Simulation summary

- In3Ga3Sb2As4 [Cm]: DFT-r2SCAN (remark: doubtful: the gap is so narrow that the bands may be crossed or inverted) theoretical band gap 0.04 eV
- SnGeSiN4 [P21/m], (010)-oriented surface, 7.8 Å thick film: DFT-PBEsol theoretical band gap 0.29 eV
- ReSTe [R3m], sheet, 1 layer: DFT (LDA) theoretical band gap 0.00 eV
- In3Ga3P3SbAs2 [Cm]: DFT-PBE theoretical band gap 0.00 eV
- Ge2SeTe [P21/m], sheet, 2 layers: HSE06@PBE (remark: doubtful: the cells may differ in a second way, such as a distortion that only some of them made, so their differences needn't come from the stated change) theoretical band gap 0.67 eV
- L10 AuCu, (110)-oriented surface, 10.0 Å thick film: WC theoretical band gap 0.00 eV
- ordered Mg0.875Zn0.125S [P3m1]: PBE0@PBE theoretical band gap 4.88 eV
- TiVSi4 [Amm2], (010)-oriented surface, 6.9 Å thick film: optB88-vdW theoretical band gap 0.00 eV